formula  space group  case  method  remark  directionally averaged hole effective mass (harmonic mean) [m_e]
CrF2  P2_1/c, No. 14  +0.75% uniaxial strain along [100]  PBE  doubtful  7.204
rocksalt SrSe  -  -  r2SCAN  -  0.469
In4Se3S  P3m1, No. 156  -  PBEsol+D3(BJ)  -  0.154
PbZnSSe  P3m1  -  PBEsol  -  0.468
LiBiCl4  -  2D sheet  PBEsol  -  1.134
TaSbV2O10  P4, No. 75  -0.8% biaxial strain in the (001) plane  PBEsol  doubtful  2.062
Mg4Cd3O7  R-3m, No. 166  on the lattice of Mg4Zn3O7  PBE  -  1.116
alpha-NaAlO2  -  +2.4% biaxial strain in the (0001) plane  LDA  -  2.092
Sn2GeSiO8  P-4m2, No. 115  -  PBEsol  doubtful  3.443
RbLiMgF4  P4/mmm, No. 123  at 8 GPa  WC  -  2.299
Cs2Ge2Cl3Br3  Cm, No. 8  at 2 GPa  r2SCAN+D3(BJ)  -  0.034
BiSbGa2Te6  -  sheet, +6% biaxial strain in its plane  LDA  -  0.531